Compound	System	Functional	Remark	Result
hydroxylated, reconstructed SrO-terminated (001) surface of tetragonal SrTiO$_3$, with OH bridging two Sr and lattice OH, after replacing 0.8 OH per nm² by Br	surface area of 1.21 nm² per cell	RPBE//r2SCAN+rVV10	-	shift of the vacuum level from the unmodified surface, relative to the potential deep in the slab 0.82 eV
Mo-on-Al substitution near the interface between an amorphous Al$_2$O$_3$ overlayer and a MoS$_2$ monolayer	5.0 Å from interface 1 in a-Al$_2$O$_3$, coordinated by 4 O	HISS	one site in one model; one charge is only metastable; the glass itself may hold the carrier; includes a wider rearrangement of the stack; not converged with the cell's size; the same calculation in HSE06 missed its lab check	E$_t$ − E$_V$ (+3/+2, ML MoS$_2$) -0.31 eV